DFT results

Task: estimate the G0W0@r2SCAN, before the exciton result for RhVO4 [I41md].
Answer: computed QP gap E_g (G₀W₀, no e–h interaction) 0.69 eV